Computed values

According to r2SCAN meta-GGA, the Au_S^0 defect (3-fold site) in BaScAuS3 (Cmcm, orthorhombic) (36-atom cell) has a computed widest gap near the Fermi level of 1.463 eV and a computed gap between filled and empty levels of 0.000 eV. According to HSE06 hybrid DFT, the Ag_Si defect in Ba3SiO5 (I4/mcm, tetragonal) (1 in 4) has a computed widest gap near the Fermi level of 2.724 eV, a computed gap between filled and empty levels of 0.000 eV, a net spin moment of the cell of 1 μB and a largest spin moment on one atom of 0.338 μB.